First-principles data

Crystal & Space group & System & Theory & Remark & Isotropic part of the ¹³⁹La hyperfine tensor [MHz] & Axial component T of the ¹³⁹La A-tensor (A∥ = a_iso + 2T) [MHz] \\
\hline
hexagonal La2O3 & P-3m1 & Y on La's site next to a vacancy of O, charge +1, spin 1/2, on the O site with 6 La at a mean 2.73 Å, about Cs symmetry, nucleus: La with 7 O at 2.35 to 2.78 Å, 6.14 Å from the atom with the most spin, mean of 2 alike & r²SCAN on HSE06 geometries & the isotropic part lacks core polarization & 12.0 & 0.20 \\